DFT results

| Crystal | Space group | System | Theory | Spread of O 1s binding energies across sites (HSE06) [eV] |
|---|---|---|---|---|
| barium aluminum oxide Ba8Al16O31 | #149 | element: O | HSE06, with a core hole | 0.42 |
| indium tantalum oxide InTaO3 | #148 | element: O | HSE06, with a core hole | 0.00 |